Simulation summary

r2SCAN run on Cr1 Fe3 Mo2 (R-3m) finished: volume = 12.9 Å³ per atom
r2SCAN+rVV10 run on Ag1 Hf1 In1 Te3 (Cmcm) finished: nearest neighbours (Ag–Te) = 2.72 Å, nearest neighbours (Hf–Te) = 2.93 Å, nearest neighbours (In–Te) = 3.34 Å
r2SCAN+rVV10 run on Ge1 Rb2 Se3 (C2/m) finished: electron density of states mass = 1.1 m_e, effective density of conduction states at 300 K = 2.9e+19 per cm³, distance to the next conduction band = 0.74 eV, hole mass = 2.0 m_e, hole density of states mass = 2.1 m_e, effective density of valence states at 300 K = 7.5e+19 per cm³
r2SCAN+rVV10 shifted to the HSE06 gap run on Ag1 Pu1 Se1 Te1 (C2/m) finished: refractive index at long wavelengths = 2.86, electronic permittivity = 8.21, refractive index at 589 nm = 3.32, birefringence at long wavelengths = 0.111, birefringence at 589 nm = 0.338, onset of direct absorption at 1 per μm = 2.02 eV
r2SCAN run on Cd2 Pr1 (P6/mmm) finished: wavelength (dip in reflectance) = 510 nm, reflectance (dip in reflectance) = 49 %
r2SCAN+rVV10 run on As2 Au2 Cs3 K1 (Pm) finished: energy above hull = 14 meV/atom, cohesive energy = 2.73 eV/atom, density = 5.98 g/cm³, formation energy with spin-orbit coupling = -0.600 eV/atom
r2SCAN shifted to the HSE06 gap + SOC run on Ba2AgBi (Fm-3m) finished: refractive index at long wavelengths = 5.14, electronic permittivity = 26.4, refractive index at 589 nm = 3.56, onset of direct absorption at 1 per μm = 0.71 eV, calculated onset above band gap = 0.48 eV, onset of direct absorption at 10 per μm = 0.73 eV
r2SCAN run on La3 N6 Np1 Y2 (C2/m) finished: resistivity times mean free path along worst axis = 38.7 ×10⁻¹⁶ Ω m²
r2SCAN run on Co5 Ir6 Rh1 (Immm) finished: nearest neighbours (Co–Ir) = 2.57 Å, nearest neighbours (Rh–Ir) = 2.64 Å
r2SCAN run on Ag1 In1 Mg1 Pt1 (F-43m) finished: shear modulus = 32.2 GPa, Young's modulus = 88.5 GPa, Poisson ratio = 0.37, density = 10.5 g/cm³, hydrostatic bulk modulus = 116 GPa, universal anisotropy index = 4.9
r2SCAN run on Ti2Ru5SiB2 (P4/mbm) finished: colour CIELAB (L*) = 78, colour CIELAB (a*) = 1, colour CIELAB (b*) = 1, colour CIELAB (C*) = 1
r2SCAN run on Cu2 O6 Pb1 Te1 (P1) finished: electron density of states mass = 3.7 m_e, effective density of conduction states at 300 K = 1.8e+20 per cm³, distance to the next conduction band of its spin = 0.48 eV, hole mass = 3.5 m_e, hole density of states mass = 4.6 m_e, effective density of valence states at 300 K = 2.4e+20 per cm³
r2SCAN+rVV10 run on C11H9N3O4 (P21/m) finished: mean Bader basin volume (C) = 8.8 Å³, mean Bader basin volume (H) = 4.6 Å³, mean Bader basin volume (O) = 16.9 Å³, mean Bader basin volume (N) = 14.9 Å³
r2SCAN+rVV10 run on Au1 Mo6 Se6 (C2/m) finished: volume = 21.7 Å³ per atom
r2SCAN run on P4 Sn3 (C2/m) finished: mean Bader basin volume (Sn) = 21.1 Å³, mean Bader basin volume (P) = 24.4 Å³
r2SCAN run on Pd2 Pt1 Y1 (P4/mmm) finished: states at the Fermi level = 0.48 per eV per atom
r2SCAN run on Co2 Ga5 Zr1 (I4/mmm) (remark: metallic, and in good metals electrons carry most of the heat) finished: bulk over shear modulus = 1.63, longitudinal sound speed = 5.32 km/s, transverse sound speed = 3.09 km/s, mean sound speed = 3.43 km/s, Debye temperature = 419 K, minimum lattice thermal conductivity = 1.1 W/(m K)
r2SCAN run on Rh2 W1 (Pnma) finished: formation energy = -0.26 eV per atom
r2SCAN run on Al4 Ca2 Ge2 Pt1 (I4/mmm) finished: electrons per atom (filled shells, Pt 5d) = 9.0, band centre from the Fermi level (filled shells, Pt 5d) = -5.35 eV, electrons per atom (filled shells, Al 3p) = 2.1, band centre from the Fermi level (filled shells, Al 3p) = -4.57 eV, electrons per atom (filled shells, Ge 4s) = 1.5, band centre from the Fermi level (filled shells, Ge 4s) = -8.87 eV
r2SCAN run on Rh3 Sn1 Zn2 (P-3m1) finished: unscreened plasma energy of free electrons = 4.66 eV, least unscreened plasma energy over polarisations = 4.09 eV, lowest plasmon = 18.07 eV, sunlight absorbed by an opaque piece = 45 %, daylight through a 10 nm film = 24 %, width of hyperbolic range = 0.00 eV
r2SCAN run on Ca3Pt2Ge4 (C2/m) finished: states at Fermi level with spin-orbit coupling = 0.37 per eV per atom
r2SCAN run on Rh1 Se2 (Pnnm) finished: mean Bader basin volume (Rh) = 16.0 Å³, mean Bader basin volume (Se) = 20.9 Å³
r2SCAN run on Ag3 Ge4 Mg1 Sr2 (P-4m2) finished: resistivity times mean free path along worst axis = 34.5 ×10⁻¹⁶ Ω m²
r2SCAN run on Hf1 Ni1 Pd2 (P4/mmm) finished: electrons per atom (filled shells, Hf 5d) = 2.9, band centre from the Fermi level (filled shells, Hf 5d) = -4.13 eV, electrons per atom (filled shells, Ni 3d) = 8.9, band centre from the Fermi level (filled shells, Ni 3d) = -2.38 eV, electrons per atom (filled shells, Pd 4d) = 9.2, band centre from the Fermi level (filled shells, Pd 4d) = -4.55 eV